When a magnesium–magnesium defect pair (Mg_Hf–Mg_Hf) in monoclinic hafnium(IV) oxide (P21/c) is calculated with r²SCAN (remark: Mg_Hf–Mg_Hf(-4) may not be converged), the E_rel (lowest found at r = 4.54 Å, q = -4, zero at the nearest pair) is -0.17 eV.